Calculations on a free pair of neutral oxygen and argon atoms (lowest potential curve found, separated-atom asymptote set to zero) with scalar-relativistic ωB97M-V (remark: not checked against measurements) yield a potential energy of interaction with the atoms 0.8 Å apart of 73.82 eV, a potential energy of interaction with the atoms 0.9 Å apart of 41.43 eV, a potential energy of interaction with the atoms 1 Å apart of 23.38 eV, a potential energy of interaction with the atoms 1.1 Å apart of 13.34 eV, a potential energy of interaction with the atoms 1.2 Å apart of 7.780 eV and a potential energy of interaction with the atoms 1.3 Å apart of 4.742 eV.

Calculations on an isolated pair of neutral Rb and Bi atoms (lowest electronic state found, relative to the separate atoms) with scalar-relativistic MP2 (remark: not checked against measurements; lacks spin-orbit coupling, which matters here) yield a potential energy of interaction with the atoms 1.8 Å apart of 15.39 eV, a potential energy of interaction with the atoms 2 Å apart of 7.730 eV, a potential energy of interaction with the atoms 2.2 Å apart of 3.947 eV, a potential energy of interaction with the atoms 2.4 Å apart of 2.105 eV, a potential energy of interaction with the atoms 2.6 Å apart of 0.821 eV and a potential energy of interaction with the atoms 2.8 Å apart of 0.062 eV.

With scalar-relativistic Hartree-Fock, we obtain for an isolated pair of neutral Cl and Ga atoms (lowest electronic state found, relative to the separate atoms) (remark: not checked against measurements) a potential energy of interaction with the atoms 1.1 Å apart of 53.05 eV, a potential energy of interaction with the atoms 1.2 Å apart of 34.35 eV, a potential energy of interaction with the atoms 1.3 Å apart of 21.41 eV, a potential energy of interaction with the atoms 1.4 Å apart of 12.55 eV, a potential energy of interaction with the atoms 1.5 Å apart of 6.572 eV and a potential energy of interaction with the atoms 1.6 Å apart of 2.607 eV.

Calculations on a free pair of neutral sodium and tin atoms (lowest potential curve found, separated-atom asymptote set to zero) with scalar-relativistic LDA (remark: not checked against measurements) yield a potential energy of interaction with the atoms 2 Å apart of 1.054 eV, a potential energy of interaction with the atoms 2.2 Å apart of -0.279 eV and a potential energy of interaction with the atoms 2.4 Å apart of -0.977 eV.